DFT results

[r2SCAN] K2HgZn2H6 (P-1, no. 2): quadrupole coupling size (Zn) = 33.8 MHz, highest NQR line (Zn) = 9.27 MHz
[r2SCAN+U] NaNi(SO4)F·2H2O (P21/m): quadrupole coupling size (Ni) = 6.84 MHz, highest NQR line (Ni) = 3.51 MHz, field gradient Vzz (S) = -1.90 ×10²¹ V/m², field gradient's asymmetry (S) = 0.30, quadrupole coupling size (S) = 3.19 MHz, highest NQR line (S) = 1.62 MHz
[r2SCAN] Pd2CuGa6 (P-3m1, no. 164): quadrupole coupling size (Cu) = 4.51 MHz, highest NQR line (Cu) = 2.25 MHz
[r2SCAN] Ti2RuAl3 (P63/mmc, no. 194): quadrupole coupling size (Ru) = 22.2 MHz, highest NQR line (Ru) = 6.67 MHz, field gradient Vzz (Al) = -1.75 ×10²¹ V/m², field gradient's asymmetry (Al) = 0.86, quadrupole coupling size (Al) = 6.21 MHz, highest NQR line (Al) = 1.68 MHz
[r2SCAN+rVV10] Cs3Rb2NaCl6 (C2/m): quadrupole coupling size (Na) = 0.428 MHz, highest NQR line (Na) = 0.223 MHz
[r2SCAN] CaBiGaO5 (C2/c, no. 15): quadrupole coupling size (Bi) = 76.1 MHz, highest NQR line (Bi) = 12.6 MHz, field gradient Vzz (Ga) = 3.79 ×10²¹ V/m², field gradient's asymmetry (Ga) = 0.53, quadrupole coupling size (Ga) = 15.7 MHz, highest NQR line (Ga) = 8.18 MHz
[r2SCAN+rVV10] Rb2ZnSnBr6 (R-3): quadrupole coupling size (Br) = 189 MHz, highest NQR line (Br) = 94.3 MHz
[r2SCAN] TiMnPt14 (P4/mmm): quadrupole coupling size (Mn) = 1.74 MHz, highest NQR line (Mn) = 0.523 MHz
[r2SCAN+rVV10] C17H17BrClNO3 (P-1): quadrupole coupling size (Br) = 551 MHz, highest NQR line (Br) = 276 MHz, field gradient Vzz (Cl) = 34.3 ×10²¹ V/m², field gradient's asymmetry (Cl) = 0.05, quadrupole coupling size (Cl) = 67.8 MHz, highest NQR line (Cl) = 33.9 MHz
[r2SCAN+U] CsYbCoO3 (Cmcm, no. 63): quadrupole coupling size (Co) = 96.9 MHz, highest NQR line (Co) = 20.5 MHz
[r2SCAN+rVV10] RbLa2CuSe3S (Cmcm, no. 63): quadrupole coupling size (La) = 8.59 MHz, highest NQR line (La) = 1.69 MHz, field gradient Vzz (Cu) = -2.17 ×10²¹ V/m², field gradient's asymmetry (Cu) = 0.77, quadrupole coupling size (Cu) = 11.6 MHz, highest NQR line (Cu) = 6.33 MHz
[r2SCAN] Nb6NiRu (I4/mmm, no. 139): quadrupole coupling size (Ru) = 136 MHz, highest NQR line (Ru) = 40.7 MHz
[r2SCAN] La2Rh4InGe3 (P-4m2, no. 115): quadrupole coupling size (In) = 128 MHz, highest NQR line (In) = 21.3 MHz
[r2SCAN+rVV10] C20H18B2N2O12 (P-1, no. 2): quadrupole coupling size (N) = 0.963 MHz, highest NQR line (N) = 0.788 MHz
[r2SCAN] Ba2SrBiO6 (P-31c, no. 163): quadrupole coupling size (Sr) = 51.1 MHz, highest NQR line (Sr) = 8.51 MHz, field gradient Vzz (Bi) = -4.63 ×10²¹ V/m², field gradient's asymmetry (Bi) = 0.00, quadrupole coupling size (Bi) = 47.3 MHz, highest NQR line (Bi) = 7.88 MHz
[r2SCAN+rVV10] RbBaPS4 (Pnma, no. 62): quadrupole coupling size (Ba) = 35.5 MHz, highest NQR line (Ba) = 18.3 MHz, field gradient Vzz (P) = 0.50 ×10²¹ V/m², field gradient's asymmetry (P) = 0.37
[r2SCAN] Sr2Ag5Ga4 (Fmmm, no. 69): quadrupole coupling size (Ga) = 28.5 MHz, highest NQR line (Ga) = 14.6 MHz
[r2SCAN] Sr2Pd6SiB (R-3m, no. 166): quadrupole coupling size (B) = 0.123 MHz, highest NQR line (B) = 0.062 MHz
[r2SCAN] SrCu4Al2 (I4/mcm, no. 140): quadrupole coupling size (Cu) = 16.0 MHz, highest NQR line (Cu) = 8.08 MHz, field gradient Vzz (Al) = -1.94 ×10²¹ V/m², field gradient's asymmetry (Al) = 0.36, quadrupole coupling size (Al) = 6.88 MHz, highest NQR line (Al) = 2.02 MHz
[r2SCAN] Mg2Rh5InB2 (P4/mbm, no. 127): quadrupole coupling size (In) = 74.5 MHz, highest NQR line (In) = 12.4 MHz, field gradient Vzz (B) = 0.43 ×10²¹ V/m², field gradient's asymmetry (B) = 0.08, quadrupole coupling size (B) = 0.421 MHz, highest NQR line (B) = 0.211 MHz
[r2SCAN] LiGeVO5 (P21/m, no. 11): quadrupole coupling size (Ge) = 16.7 MHz, highest NQR line (Ge) = 2.62 MHz, field gradient Vzz (V) = 4.23 ×10²¹ V/m², field gradient's asymmetry (V) = 0.48, quadrupole coupling size (V) = 5.32 MHz, highest NQR line (V) = 1.11 MHz
[r2SCAN] TiNbPd6 (P4/mmm, no. 123): quadrupole coupling size (Nb) = 5.82 MHz, highest NQR line (Nb) = 0.970 MHz
[r2SCAN] K3CaMg2F9 (P-3m1, no. 164): quadrupole coupling size (Mg) = 0.479 MHz, highest NQR line (Mg) = 0.144 MHz
[r2SCAN] ZrTaFe (Imma, no. 74): quadrupole coupling size (Ta) = 702 MHz, highest NQR line (Ta) = 150 MHz, field gradient Vzz (Fe) = -1.92 ×10²¹ V/m², field gradient's asymmetry (Fe) = 0.17